Computed values

Calculations on the gas-phase dissociative electron attachment e⁻ + InMe(NEt2) → InMe + NEt2⁻ with B2GP-PLYP-D3(BJ)//ωB97X-D3(BJ) (remark: not checked against measurements) yield a thermochemical threshold energy at 0 K of 0.41 eV.
Calculations on the reaction Ni(CH2CHCH)(Cp)* → Ni(Cp)* + CH2CHCH* on Ni/Si-terminated NiSi(111) with harmonic transition-state theory on r2SCAN+rVV10//rev-vdW-DF2 (remark: the same calculation in rev-vdW-DF2 missed its lab check on barriers) yield a log10 of the forward rate constant in s⁻¹ (200 °C) of 7.1, a log10 of the forward rate constant in s⁻¹ (300 °C) of 8.1, a log10 of the forward rate constant in s⁻¹ (400 °C) of 8.8 and a log10 of the backward rate constant in s⁻¹ (300 °C, per site at unit coverages) of 1.1.
Calculations on the reaction Si-N + NH3 → Si-NH2 + H-N of one molecule with one Si-N bond in hydrogenated amorphous silicon carbonitride (a-SiCN:H, 39 at.% H, Si<sub>36</sub>N<sub>22</sub>C<sub>28</sub>H<sub>54</sub> cell) (one representative 1.77 Å bond, attacked Si coordinated by 1 N and 3 C, leaving N by 3 Si at 113° and 119° to that bond) with rev-vdW-DF2 on r2SCAN+rVV10 geometries (remark: not checked against measurements; the glass is a bond-switching model) yield an energy of the molecule beside the bond before it reacts (relative to the free gas and the empty glass) of -0.41 eV.
Calculations on V_O near the Al<sub>2</sub>O<sub>3</sub>/GaN(0001) interface (depth 1.1 Å in a-Al<sub>2</sub>O<sub>3</sub> from interface 2 with the N face (000-1) of GaN, site with 3 Al neighbours) with HISS (remark: one site in one model; the defect moves or rebonds away from this site; the same calculation in HSE06 missed its lab check) yield a transition level above valence band of GaN (+1/0) of 1.74 eV.
Calculations on the gas-phase ion-pair formation e⁻ + AlMe(vinyl) → Al(vinyl)⁺ + CH3⁻ + e⁻ with PBE0-D3(BJ)//ωB97X-D3(BJ) (remark: not checked against measurements) yield a thermochemical threshold energy at 0 K of 9.72 eV.
Calculations on hexagonal Pd<sub>2</sub>Ge (#189) (r2SCAN lattice parameters and atomic positions) with HSE06 + Boltzmann transport with a constant mean free path (remark: not checked against measurements) yield a transverse orbital magnetoresistance Δρ/ρ (averaged over three axes, with field times mean free path at 100 T nm) of 2.3 %, a transverse orbital magnetoresistance Δρ/ρ (averaged over three axes, with field times mean free path at 1000 T nm) of 53 %, a longitudinal orbital magnetoresistance Δρ/ρ (averaged over three axes, with field times mean free path at 100 T nm) of 0.71 % and a longitudinal orbital magnetoresistance Δρ/ρ (averaged over three axes, with field times mean free path at 1000 T nm) of 13 %.
With harmonic transition-state theory on RPBE//rev-vdW-DF2, we obtain for the reaction SiF3CH3* → SiF2CH3* + F* on Si-terminated C54-TiSi2(111) a log10 of the backward rate constant in s⁻¹ (300 °C, per site at unit coverages) of 4.6 and a log10 of the reaction probability per collision from the gas (300 °C) of -15.9.
With r2SCAN-D4/SMD//B3LYP-D4 with no outer waters, we obtain for the aqueous conversion of [VF3(H2O)3]⁻ (octahedral, quartet) to [VF3(H2O)2]⁻ (square pyramidal, quartet) (water gained or lost referenced to the liquid) (remark: not checked against measurements) a standard Gibbs energy change at 25 °C of 15.3 kJ/mol.